Computed values

missing oxygen atom in amorphous In-W-Zn oxide with In, W and Zn in the atomic ratio 3:1:2 was studied in DD-PBE0 (remark: a learned potential made the glass; leaves out levels buried in the valence band; some of its traps are shallow in r2SCAN, and may ionise in a larger cell), where its σ(occupied KS defect level) over sites, q = 0 equals 0.54 eV.
Within r²SCAN molecular dynamics, a lattice N atom given an initial recoil energy in Si₂N₂O (sinoite-type, c < b < a setting, 3-coordinated by Si, 200-atom cell, T = 0 K, PKA direction ~3° from [1̄00], 76° from the closest bond direction, passing 0.2 Å from the N atom 3.9 Å ahead, one run, E_PKA = 18.8 eV) is found to have a potential energy relative to the perfect crystal at 294.37 fs of 11.44 eV.
Within DD-PBE0 on HSE06 geometries, a S substitutional on O (SO) in sapphire (Al₂O₃) (charge +1, spin 1/2, about C2 symmetry, nucleus: Al with 5 O at 1.77 to 2.09 Å and 1 S at 2.28 Å, 2.28 Å from the atom with the most spin, mean of 2 alike) (remark: this charge is never the stable one; the isotropic part lacks core polarization) is found to have an isotropic ²⁷Al HFCC of -0.81 MHz and an axial part b of the aluminum-27 hyperfine interaction (A∥ = A_iso + 2b) of 2.86 MHz.
Within HSE, interstitial H near the Al₂O₃/Ge(001) interface (0.9 Å into the amorphous Al2O3 from interface 1, the upper (001) face of Ge against Al2O3, bonded to 1 O at charge +1, bonded to 1 O at charge -1) (remark: one site in one model; the H stays a proton, with its electrons on the stack's own atoms; this method missed its lab check) is found to have an isotropic 73Ge hyperfine parameter at the most spin-polarized atom in charge state 0 of -325.7 MHz.
The recoil ejection of ZnBr from the surface of OH-terminated a-InGaZnO₄, reconstructed, with 6.9 Br/nm² substituted for OH (kick along the outward normal to the group ZnBr as a whole with ligands that it shared with its neighbours, which has 2 Zn-O, 1 Zn-Br, 1 Br-In and 1 Br-Zn bonds to the surface and whose Zn lies 1.66 Å below the highest atom, 1.16 nm² cell at 0 K, one trajectory after a recoil of 4.775 eV, the departing fragment being the kicked atoms with any ligands that hung on them, less any that have broken away) was studied in r²SCAN molecular dynamics (remark: may be off, as the trajectory didn't conserve energy well; a learned potential made the glass), where its upward displacement of the departing fragment at t = 584.03 fs equals 6.51 angstrom and its upward displacement of the departing fragment at t = 638.02 fs equals 7.01 angstrom.
Within DD-r²SCAN, the Si-H pair (Si_Hf–Hᵢ) in monoclinic HfO₂ in P2₁/c, monoclinic (net spin moment: 0 μB for charge +1, 1 μB for charge 0) (remark: one charge is never the lowest (negative U); one vibration describes it poorly; the host also self-traps holes; such values missed their lab check) is found to have a PL FWHM (0 K, hole capture, initial charge 0) of 0.50 eV.
water attack on the Si-H bond of the Si(GeH₃)₃-H cluster (model for SiGe), aided by NH₃, in aqueous solution (explicit solvation by 3 further H2O, 1 mol dm⁻³ etchant, by an associative mechanism) was studied in PBE0-D3(BJ)/SMD//B3LYP-D4 (remark: this method missed its lab check; the change with temperature is unreliable), where its log10 of the reaction rate per bond in 1/s from the Eyring equation at 80 °C with 1 M etchant equals -3.3.
Within r²SCAN with semicore states, an O atom (bonded to 3 In and 1 Zn at 2.01 to 2.28 Å) in indium zinc oxide (amorphous, 5 In per 1 Zn) (pristine, quenched model 6) (remark: such values missed their lab check; a learned potential made the glass) is found to have a ¹⁷O QCC (C_Q) of -1.76 MHz.
Na on Mg's site next to Na on Mg's site in MgO in Fm-3m (charge -1, spin 1/2, about C2v symmetry, nucleus: O with 4 Mg at 2.00 to 2.07 Å and 2 Na at 2.21 Å, 3.37 Å from the atom with the most spin) was studied in DD-PBE0 on HSE06 geometries (remark: HSE06, which gave the structure, may spread the hole too far), where its ¹⁷O isotropic hyperfine coupling constant equals -1.95 MHz, its A_dip(¹⁷O) (A∥ = A_iso + 2A_dip) equals -3.15 MHz, its ¹⁷O CQ equals -1.00 MHz and its Voronoi spin population of the atom equals 0.017 electrons.
Within HSE06-D3(BJ)//r²SCAN+rVV10 with a ωB97M-V cluster correction, the etch step (*O)3SiF + HF(g) + HF(g) → (*O)2SiF2 + *OH + HF(g) (HF breaking the Si-O back bond, with a second HF as the proton's relay; once the site has reacted with 1 HF) on α-quartz SiO₂(0001), fully dehydroxylated, Si–O–Si bridged (lateral cell size: 1.44 nm²) (remark: not checked against measurements; a better way to the gas may need less) is found to have an E_des of the gaseous product of 0.30 eV.
Within r²SCAN+rVV10, a C atom (in C2H5S; bonded to 3 H and C) of reacted EtSH (split into C2H5S (on Zr) and H (on O)) on bare monoclinic ZrO2(001) (coverage 0.93 per nm²) (remark: the surface is metastable, as it has a lower form; other products may be lower) is found to have a carbon–hydrogen bond length of 1.09 angstrom, a bond distance R(C–C) of 1.52 angstrom and a height z (z = 0 at the top heavy atom of the adsorbate-free surface) of 3.0 angstrom.
Within HSE, Mn on Ge's site in rutile GeO2 in P42/mnm (charge 0, spin 3/2, about D2h symmetry, nucleus: Ge with 6 O at 1.87 to 1.91 Å, 3.43 Å from the atom with the most spin, mean of 4 alike) (remark: the isotropic part lacks core polarization) is found to have a principal HFCC A(⁷³Ge), smallest in magnitude of -0.81 MHz, an intermediate-magnitude principal value of the ⁷³Ge hyperfine tensor of -0.81 MHz and a principal ⁷³Ge HFCC of greatest magnitude of -1.08 MHz.
Within r²SCAN, diffusion of the pair of substitutional Ag and a vacancy on Al sites in bulk CsCl-type IrAl (remark: not checked against measurements) is found to have a migration energy of 2.81 eV.
A Fe substitutional on Hf (FeHf) in HfZrO₄ in P1̄, triclinic (alloy with an ordered atomic arrangement) was studied in HSE (remark: this method missed its lab check on levels), where its PL FWHM (300 K, hole capture, initial charge -2) equals 0.64 eV.
Within r²SCAN+rVV10, single Nb atom on S-deficient freestanding monolayer 1T-SnS₂, one S atom removed from the top surface (remark: this method missed its lab check; may not be converged) is found to have a transition-state energy for penetration relative to the free atom of -5.29 eV, a formation energy of the pass-through transition state, referenced to bulk Nb of 1.48 eV and a saddle-point energy for permeation through the sheet, relative to an adatom on the pristine sheet of 0.14 eV.
Within RPBE//rev-vdW-DF2, AlF* → Al* + F* on Al-terminated NiAl(100) (remark: this method puts whole depositions too far uphill) is found to have a ΔE_rxn (species adsorbed separately) of -0.13 eV.
Within ωB97M-V/C-PCM//B3LYP-D4, the wet-etch step in which aqueous H₂O₂ breaks the Al-O bond of the Al₂O₃ cluster model AlF₂(H₂O)-OAl(OH)₂(H₂O) while keeping its own O-O bond (with 3 extra explicit water molecules and 1 M etchant, route where the new group first attaches to the metal) (remark: this method missed its lab check; includes the metal's uptake of water; the metal may hold too few waters; forms with a further bridge, which can be much lower, were left out) is found to have a Gibbs free energy of the product complex relative to the separated reactants at 25 °C of -14.0 kJ mol⁻¹.
adsorbed SiF₃N(CH₃)₂ on Si/Ti-terminated Ti₅Si₃(0001) was studied in detailed balance with unit sticking on rev-vdW-DF2 (remark: this method missed its lab check on binding energies; the program warned about an electronic state), where its common logarithm of the desorption rate coefficient k_des in s⁻¹ at 200 °C equals -2.9, its common logarithm of the desorption rate coefficient k_des in s⁻¹ at 300 °C equals 0.9 and its common logarithm of the desorption rate coefficient k_des in s⁻¹ at 400 °C equals 3.5.
polar o-HfO₂ co-doped on the cation sublattice with Ba (3.12%) and Mo (3.12%) (fully relaxed, one Hf₃₀BaMoO₆₄ special quasirandom structure (SQS), single-domain, x_1 along the long axis and x_3 along P, with P referenced to fluorite) was studied in LDA (remark: not checked against measurements), where its elastic stiffness C44 equals 90 GPa, its elastic stiffness C55 equals 91 GPa and its elastic stiffness C66 equals 129 GPa.
Within HISS, the In-In pair (InGe–InGe) in Ge (net spin moment: 1 μB for charge -1, 0 μB for charge -2) (remark: the pair isn't bound at some charges; such barriers missed their lab check, and real ones can be far lower) is found to have a classical barrier to electron trapping by the defect in charge state -1, from configuration-coordinate curves of 0.03 eV, a ΔEb for e⁻ capture (Marcus), initial charge state -1 of 0.03 eV and a ΔEb for h⁺ capture (Marcus), initial charge state -2 of 0.46 eV.
Within PBE0-D3(BJ)//ωB97X-D3(BJ) (ωB97X-V for some structures), the gas-phase oxygen transfer Ru(cymene) + N2O → RuO(cymene) + N2 (cymene: p-cymene) (remark: the same calculation in ωB97M-V missed its lab check on activation energies; a far lower saddle may exist) is found to have a TS enthalpy at 298 K vs. separated reactants (triplet path, step 1 of 2) of -29.3 kJ mol⁻¹.
a bilayer of GaSe-type GaInS2 (S-Ga-In-S from the bottom) on HfSe2 in AbC BccB stacking (stacking sequence read from the bottom up, capital letters denote anions, lattice-matched by strain) was studied in r²SCAN+rVV10 (remark: not checked against measurements), where its energy relative to AbC AbbA stacking equals 13.94 meV per unit cell, its van der Waals gap (distance between facing atomic planes) equals 3.222 angstrom, its potential step ΔV (upper minus lower vacuum) equals -398.8 mV, its frequency of the shearing vibration between rigid layers equals 11.6 cm^-1, its ω_LBM (rigid layers) equals 27.1 cm^-1 and its electron transfer between the layers (positive when the upper layer gains electrons) equals 0.47 ×10¹² cm⁻².
Within rev-vdW-DF2, the band of the rock of CH3 bonded to N (mixed with the antisymmetric N-C stretch of CH3 bonded to N; the 3rd highest in wavenumber of 3 such; 4 modes per cell) at the reacting site after the step N-H* + HfCp(NMe2)3 → N-Hf(C5H5)(NMe2)2* + HNMe2 on (0001) face of beta-Si₃N₄ carrying 6.0 NH₂ sites and 6.0 NH sites per nm² (slab model with a cell area of 1.5 nm²) (remark: not checked against measurements; the product may have lower forms) is found to have an infrared intensity I⊥ (per cell, field perpendicular to the surface plane) of 1.4 km/mol.
A Ga atom (bonded to 4 O; 3.81 Å from the defect) at an O vacancy holding one H (charge -1; as H on metal; the missing O was bonded to 2 Ga and 1 Zn; nearest metals Ga at 1.5 Å, Ga at 1.7 Å, Zn at 2.1 Å, Zn at 3.2 Å and Zn at 3.4 Å) in amorphous mixed oxide of indium, gallium and zinc in the atomic proportions 1:1:2 was studied in LAK on r²SCAN geometries (remark: such values missed their lab check; a learned potential made the glass; metals trap two of the electrons, and in HSE06 such forms are almost never as stable as charge +1), where its gallium-71 quadrupolar coupling C_Q equals -8.4 MHz.
A Cl atom (in Cl3Si; bonded to Si; one of 2 alike) of reacted SiHCl3 (split into Cl3Si (on Pd) and H (on Pd)) on bare (111)-oriented palladium surface (coverage 0.95 × 10¹⁴ cm⁻²) was studied in r²SCAN+rVV10 (remark: other products may be lower), where its chlorine–silicon bond length equals 2.10 angstrom and its height z (z = 0 at the top heavy atom of the adsorbate-free surface) equals 3.0 angstrom.
Within r²SCAN, interstitial Au at the 90° Shockley partial in Si in Fd-3m (Burgers vector 1/6⟨112⟩, line along ⟨110⟩, glide plane (111), core structure: glide set, with the double-period reconstruction, one defect per 15.4 Å of line) is found to have a d_min(Au–X) in bulk, X = any neighboring atom, charge state +1 of 2.45 angstrom and a q_Löwdin(Au), bulk, defect charge +1 of 0.77 e.
Within HSE06 at r²SCAN's lattice, the F-Ge pair (FC–GeSi) in 4H-SiC (4H polytype, charge -1, C1 symmetry, atom: the defect's F, with 1 Si as neighbours) is found to have a largest wavenumber from the one-atom partial Hessian (rest of the lattice frozen) of 596 cm^-1.
The reaction Si-O + H2S → Si-SH + H-O of one molecule with one Si-O bond in phosphosilicate glass (PSG) with P:Si = 1:8 (Si₃₂P₄O₇₄ model) (one representative site, d(Si–O) = 1.62 Å, ∠Si–O–Si = 141°, attacked Si bound to 4 O, leaving O to 2 Si) was studied in rev-vdW-DF2 on r²SCAN+rVV10 geometries (remark: barely checked against measurements; the glass is a bond-switching model; other bonds change too; probably about 0.2 eV too low, to judge by coupled cluster on molecules), where its energy of the transition state with respect to the separated reactants (free molecule and glass) equals 2.18 eV and its reaction barrier measured from the molecule's most stable state beside the bond equals 1.58 eV.
The P-Ti pair (PSi–TiHf) in HfSiO₄ in I4₁/amd, tetragonal (charge -1, spin 1, about Cs symmetry, nucleus: O with 1 P at 1.51 Å and 1 Hf at 2.13 Å, 2.73 Å from the atom with the most spin) was studied in HSE, where its ¹⁷O isotropic hyperfine coupling constant equals -13.8 MHz, its A_dip(¹⁷O) (A∥ = A_iso + 2A_dip) equals -1.18 MHz, its ¹⁷O CQ equals -6.09 MHz, its asymmetry parameter η equals 0.16, its Voronoi spin population of the atom equals 0.026 electrons and its s-projected spin magnetization within the atom's PAW sphere equals 0.003 electrons.
the reaction Ir(hfac)(CO)2* → Ir(CO)2* + hfac* on Ir(211) precovered with 5.5 H per nm² (1.82 nm² cell, hfac: hexafluoroacetylacetonate) was studied in harmonic transition-state theory on rev-vdW-DF2 (remark: this method missed its lab check on clean surfaces' barriers; may be too fast, as any rise to the separated fragments isn't counted), where its log10 kf(200 °C) in s⁻¹ equals 10.3, its log10 kf(300 °C) in s⁻¹ equals 10.8, its log10 kf(400 °C) in s⁻¹ equals 11.2 and its log10 of the reactive sticking probability at 300 °C, assuming no blocking by the layer equals 0.0.
Al(CH3CH(CH2)CH3)2(EtCp) adsorbed on Al-terminated Ni2Al3(10-11) was studied in rev-vdW-DF2 (remark: an adsorbate's ring lies on the surface, and has nearly left its metal), where its vibrational zero-point energy change accompanying adsorption equals -0.09 eV, its net adsorbate charge (Bader partitioning of the electron density) equals -1.91 e, its adsorption-induced work function change at a coverage of one adsorbate per 1.93 nm² equals -0.26 eV and its highest harmonic vibrational frequency of the adsorbate equals 3064 cm^-1.
Within optB88-vdW//rev-vdW-DF2, the reaction CH* → C* + H* on Co/Si-terminated CoSi(100) precovered with 15.4 Si per nm² (periodic surface cell of 1.17 square nanometres) (remark: the same calculation in rev-vdW-DF2 missed its lab check on clean surfaces' barriers) is found to have an activation barrier relative to the adsorbed reactant of 2.16 eV and a ΔETS relative to the clean surface (gas-phase reference for both) of -0.63 eV.